Simulation summary

Compound & Symmetry & Case & Theory & Remark & Result \\
\hline
SrIn$_5$ & F$\bar{4}$3m, cubic & neutral Sr-on-In antisite (6-fold site), 24-site supercell & DFT (PBEsol) & - & density of states within about 0.4 eV of the Fermi level 0.507 states/eV per atom \\
MoSi2-type Ti$_2$Pd & - & Na incorporated on the Ti sublattice, site fraction 1/18 & DFT (PBEsol) & - & density of states within about 0.4 eV of the Fermi level 0.885 states/eV per atom \\
FePtNi$_2$ (100) surface & I4/mmm, tetragonal & 3.6 Å thick film & HSE06 hybrid DFT & doubtful: the cells may be in different spin or electronic states, so their differences needn't come from the stated change & magnetic moment 1.43 μB per atom \\
InGa$_7$Te$_2$Se$_6$ & P1, triclinic & Sb incorporated on the Te sublattice (next to 1 Ga and 2 In), site fraction 1/4 & r2SCAN+D3(BJ) & doubtful: it includes the strain energy of another functional's geometry & substitution energy 1.24 eV \\
RhPd7 & Fm-3m & - & DFT (PBEsol) & - & lattice constant a 7.727 Å \\
Al$_5$S$_6$ & C2/m, monoclinic & - & HSE06 hybrid DFT & - & density of states within about 0.4 eV of the Fermi level 0.191 states/eV per atom \\
Na2TiGeO5 & P4/nmm & - & HSE06 hybrid DFT & - & computed widest gap near the Fermi level 5.371 eV; computed gap between filled and empty levels 5.371 eV \\
Mg$_2$PtSn (110) surface & P4/mmm, tetragonal & 6.6 Å thick film & MACE-MPA-0 (machine-learned potential) & - & surface energy 0.77 J/m² \\